Simulation summary

DFT-HSE06 predicts that the (110) surface of WCo3Al2 in P4/mmm (5.8 Å film) has a density of states within about 0.2 eV of the Fermi level of 0.481 states/eV per atom.

DFT-r2SCAN predicts that a neutral Ti-on-Bi antisite in Ti2Pd2GaBi in I-42d (24-atom cell, from the pure elements) has a formation energy of 2.02 eV.

Stillinger-Weber (force field) gives Hg2CdS3 in Cmc21 a lowest optical phonon at the zone centre (negative if imaginary) of 63.69 cm⁻¹.

DFT-PBEsol predicts that In substituting for Si (next to 4 Mo, 1 Si and 4 Ti) in Ti2Mo3Si4 in P21/c (1 in 16) has a substitution energy of 2.22 eV.

DFT-PBEsol gives the (010) facet of ordered Ga0.5Al0.5N in Cm (6.3 Å film) an electron affinity of 3.62 eV.

DFT-r2SCAN predicts that SrZn4O5 in C2/m has a density of 6.211 g/cm³, a mean distance to the nearest neighbour of 2.121 Å, a lattice constant a of 10.17 Å, a lattice constant b of 3.114 Å, a lattice constant c of 8.070 Å and a β of the conventional cell of 116.1 °.

In experiments on CoPS (pyrite-type derivative, tetragonal), the band gap is 0.4 eV (298 K). GW (G₀W₀@r2SCAN) gives cobalt phosphosulfide (CoPS) in Pmn21 a computed band gap of 1.13 eV.

WC gives AlLaCaS4 in P21/m a computed band gap of 1.45 eV.